Calculated properties

Within PBEsol, BaBi₂O₆ (space group P3̄1m, #162) is found to have a shear modulus (Hill average) of 30.76 GPa, a Young's modulus (Hill average) of 81.15 GPa, an elastic constant C11 of 154.2 GPa, an elastic constant C12 of 83.94 GPa, an elastic constant C13 of 44.05 GPa and an elastic constant C33 of 79.61 GPa.